DFT results

crystal  case  method  remark  core-level Cu 2p3/2 binding energy (from the Fermi level, calibrated to one measured line) [eV]  core-level Cu 2p3/2 binding-energy shift (relative to the substrate's own line) [eV]
bare Cu(111)  surface Cu atom (bonded to 9 Cu, and to Si and I of the adsorbate; level with the adsorbate-free surface's top heavy atom) beside reacted SiH2I2 (split into H2ISi (on Cu) and I (on Cu)), coverage 1.14 per nm²  PBEsol ΔSCF on r2SCAN+rVV10 geometries  its lab check passed, but had no case like this; other products may be lower  933.16  0.35